DFT results

Q: What does r²SCAN give for the neutral Al vacancy (V_Al) (site 2 of 3) in indium gallium aluminum phosphide InGaAl3P5 (No. 1) (40-site supercell, all Δμ = 0 relative to the elemental phases)?
A: The formation energy is 5.36 eV.

Task: estimate the HSE06 result for the rubidium potassium rhodium chloride Rb2KRhCl6 (No. 164).
Answer: calculated largest spacing between adjacent energy levels near the Fermi level 3.639 eV and calculated electronic gap between occupied and empty levels 3.639 eV

Task: estimate the mBEEF result for the (0 1 0) surface of potassium lithium bromide KLiBr2 (No. 63) (14.5 Å thin film).
Answer: ionization potential (IP) 7.09 eV

Q: What does MACE-MPA-0 (machine-learned potential) give for the (1 1 0) surface of intermetallic ZrTi4Co (No. 123) (8.4 Å thin film)?
A: The surface energy γ is 1.63 J m⁻².

Task: estimate the PBEsol result for a (100)-oriented slab of strontium copper oxide SrCuO2 (approximately 9 Å thick, with Ni on the outermost Cu sites).
Answer: mean nearest-neighbor separation 1.995 angstrom, thickness t measured between outermost atomic centres 7.354 angstrom and substituent–host nearest-neighbor distance in the film 1.820 angstrom

Task: estimate the HSEsol result for the (1 0 0) surface of yttrium cobalt germanide YCo2Ge2 (No. 129) (8.0 Å thin film).
Answer: density of states within about 0.2 eV of the Fermi energy 0.360 states/eV per atom

Task: estimate the rev-vdW-DF2 result for an As-for-Sn substitution (As_Sn) in intermetallic Hf3Zr3MnSn2 (No. 189) (25% As doping).
Answer: density of states within about 0.4 eV of the Fermi energy 1.007 states/eV per atom

Task: estimate the PBEsol result for a (100)-oriented slab of intermetallic SrAg5In (approximately 7 Å thick, with Hg on the outermost Ag sites).
Answer: workfunction 4.04 eV

Q: What does evGW0@r²SCAN give for Br5ClRb2Sn (No. 107)?
A: The calculated E_gap is 4.01 eV.

Task: estimate the r²SCAN result for Al5As2N2P (No. 44).
Answer: cell volume per atom 16.4 Å^3/atom

Task: estimate the r²SCAN result for a Co-for-Rh substitution (Co_Rh) in intermetallic Mg4IrRhSn2 (No. 187) (1/4 substitution).
Answer: substitutional energy 1.74 eV

Task: estimate the PBEsol result for CdPb4S3Se2 (No. 107).
Answer: single-crystal elastic constant C44 13.54 GPa, VRH Poisson's ratio 0.295, isotropic aggregate V_P 3.459 km s⁻¹, polycrystalline transverse sound velocity 1.864 km s⁻¹ and θ_D from elastic constants 210.1 K